Computed values

Compound, Space group, Method, Remark, Result
Al2GeSe, I-42d, GGA-PBEsol, -, formation energy -0.32 eV per atom
tetragonal Ga2CuAuTe4, "I-42m, #121", PET-OMAD-S+D3(BJ) (machine-learned potential), -, bulk modulus 60 GPa
triclinic AlAgSiTeSe3, "P1, #1", GGA-PBEsol, -, shear modulus (Hill average) 19.78 GPa; Young's modulus (Hill average) 50.31 GPa; highest zone-centre vibration of the computed cell 401.4 cm⁻¹; energy of mixing from AgAlSiTe4 and AgAlSiSe4 in the I-4 structure 9.129 meV/atom; Poisson's ratio (Hill average) 0.272; longitudinal speed of sound in a polycrystal 3.569 km/s
monoclinic ScLiBr4, "P2/m, #10", r²SCAN, doubtful: it includes the strain energy of another functional's geometry, formation energy -2.01 eV per atom